Within mBEEF, rhombohedral Rb<sub>2</sub>SrSe<sub>2</sub>O<sub>8</sub> in R-3m is found to have a mean electron effective mass of 0.57 electron masses.
Within HSE06+D3, a 2D sheet of rhombohedral zinc telluride (ZnTe) in R-3m (2 layers) is found to have a mean electron effective mass of 0.11 electron masses.
Within r²SCAN+D3(BJ), a 2D sheet of orthorhombic silicon diphosphide in Pnma (3 layers) (remark: doubtful) is found to have a mean electron effective mass of 0.25 electron masses.
monoclinic Ag<sub>2</sub>In<sub>2</sub>Te<sub>3</sub>Se in Pc was studied in DFT (r2SCAN), where its mean electron effective mass equals 0.07 electron masses.
Within DFT (r2SCAN), tetragonal Zn4SSePoTe in I-4, tetragonal is found to have a mean electron effective mass of 0.10 electron masses.
trigonal SrSnTeO<sub>6</sub> in P312 was studied in DFT (PBEsol), where its mean electron effective mass equals 0.42 electron masses.
Within r²SCAN+SOC, tetragonal Ta<sub>2</sub>Pt<sub>2</sub>AlIn in P-4m2 is found to have a mean electron effective mass of 0.26 electron masses.
Within DFT (PBEsol), CdCl2 in Fdd2 is found to have a mean electron effective mass of 0.46 electron masses.
Bi2SiO5 in Cmc21 was studied in DFT (r2SCAN) (remark: doubtful), where its mean electron effective mass equals 0.46 electron masses.
Within DFT (LDA), orthorhombic NaCu<sub>3</sub>ZrTe<sub>2</sub>S<sub>2</sub> in Cmm2 (remark: doubtful) is found to have a mean electron effective mass of 0.72 electron masses.
Within DFT (PBEsol), Li8SrCaBi4 in P2/m (remark: doubtful) is found to have a mean electron effective mass of 0.32 electron masses.
Within r²SCAN+D3(BJ), monoclinic InGa<sub>3</sub>Te<sub>2</sub>S<sub>2</sub> in Pm is found to have a mean electron effective mass of 0.20 electron masses.
triclinic ScAlTa<sub>2</sub>O<sub>8</sub> in P1 was studied in DFT (r2SCAN) (remark: doubtful), where its mean electron effective mass equals 2.68 electron masses.
Pb2Bi2AsPO10 in P1 was studied in hybrid DFT (HSE06), where its mean electron effective mass equals 0.66 electron masses.
K2PdF3Br in Amm2 was studied in DFT (PBEsol), where its mean electron effective mass equals 1.20 electron masses.
BaTiAsPO8 in P3 was studied in DFT (PBEsol) (remark: doubtful), where its mean electron effective mass equals 3.63 electron masses.